r2SCAN meta-GGA gives Mg3Hf5O13 (P1) a formation energy of -3.5 eV per atom.
HSE06 hybrid DFT gives LuNb11O29 (P1, No. 1) a formation energy of -2.8 eV per atom.
r2SCAN meta-GGA gives LaY3O6 (R3, No. 146) a formation energy of -3.8 eV per atom.
r²SCAN+rVV10 gives CuTe (P63mc, No. 186) a formation energy of 0.0 eV per atom. Experiment gives CuTe (Pmmn) a formation enthalpy of -6 kcal/mol (298 K).
r²SCAN+rVV10 gives AsS3 (I213) a formation energy of 0.1 eV per atom.
r²SCAN+rVV10 gives SrSc2Hf4S12 (P-31m, No. 162) a formation energy of -2.0 eV per atom.
r²SCAN+rVV10 predicts that Ba7LaO8 (Fm-3m, No. 225) has a formation energy of -2.9 eV per atom.
r2SCAN meta-GGA gives ZnTa3Te6 (P6322, No. 182) a formation energy of -0.3 eV per atom.
r²SCAN+rVV10 predicts that LiGeSiN3 (Cc, No. 9) has a formation energy of -0.9 eV per atom.
r2SCAN meta-GGA gives LuPdIn (P-62m, No. 189) a formation energy of -0.9 eV per atom.
r²SCAN+rVV10 predicts that Na2Ca2Y3Bi4Se2 (R-3m) (no spin) has a formation energy of -1.2 eV per atom.
r²SCAN+rVV10 gives TiSiSe (P4/nmm, No. 129) a formation energy of -1.0 eV per atom.